First-principles data

When Nb2W3Mo4 (P-3m1) is calculated with r²SCAN with the coupling to phonons, the linear specific heat coefficient at the r2SCAN level is 11.78 mJ/(mol K²).